First-principles data

When Gd₃AuO₆ (space group P-1, #2) is calculated with DFT (r2SCAN), the principal EFG component V_zz at the Au site is 13.3 ×10²¹ V/m², the quadrupole asymmetry parameter for gold is 0.48, the Au quadrupolar coupling constant C_Q (absolute value) is 176 MHz and the highest Au NQR frequency is 91.3 MHz.
When Ba₂ZnFe₂F₁₄ (space group Pc, #7) is calculated with r2SCAN+U, the computed minimum vertical gap between the valence and conduction bands is 0.54 eV.
When Mn on W's site in YWN3 (space group P21/m) (in equilibrium with the phases into which the crystal would decompose) is calculated with r2SCAN with HSE06 band edges (remark: further charges may be stable), the defect formation energy E^f for a mid-gap Fermi level is 3.85 eV.
When W₂CoPt (space group I4/mmm, #139) is calculated with DFT (r2SCAN), the Néel temperature T_N is 142 K.